Computed values

We ran transition-state theory on optB88-vdW//r²SCAN+rVV10 (no better than guessing on published processes) on the initial uptake of bis(tert-butylimido)bis(dimethylamido)molybdenum after the inhibitor butanal (100 Pa; a layer with a one-molecule gap in each cell wherever it stays) on uncovered TiN(100) compared with amorphous SiO2 having an OH density of 4.1 nm⁻² (precursor at 10 Pa) (remark: r2SCAN+rVV10 missed its lab check on sticking probabilities; first steps on ideal surfaces, not a film's selectivity; one patch of a glass that a learned potential made; the limits are for a further step that takes 1 s or no time; the slab has a lower form; this approach missed its lab check on selectivity; uptake on SiO2 may be too high; uptake on TiN(100) is rough) and found that its lower limit of log10 of the uptake rate on TiN(100) over that on SiO2 (350 °C) is -23.9 and its upper limit of log10 of the uptake rate on TiN(100) over that on SiO2 (350 °C) is -21.5.